{"compound": "DyPd8P2", "space_group": "C2/m", "method": "DFT-r2SCAN", "remark": "4f moments left out", "magnetic moment [μB/atom]": 0.00}
{"compound": "orthorhombic PbB4O7", "space_group": "Pmn21", "method": "r²SCAN+rVV10", "magnetic moment [μB/atom]": 0.00}
{"compound": "MAX-phase GaV2N", "method": "DFT-r2SCAN", "magnetic moment [μB/atom]": 0.00}
{"compound": "trigonal NiGeTeO6", "space_group": "P312", "method": "r²SCAN+U", "magnetic moment [μB/atom]": 0.00}
{"compound": "Mn3O5(OH)", "space_group": "Pnma", "method": "DFT-r2SCAN", "magnetic moment [μB/atom]": 0.00}
{"compound": "Bi3ScSe6", "space_group": "P21/m", "method": "r²SCAN+rVV10", "magnetic moment [μB/atom]": 0.00}
{"compound": "Mg3NiRh2", "space_group": "Cmmm", "method": "DFT-PBEsol", "magnetic moment [μB/atom]": 0.00}
{"compound": "colquiriite-type CrCaLiF6", "method": "r²SCAN+U", "remark": "the magnetic order is undecided", "magnetic moment [μB/atom]": 0.33}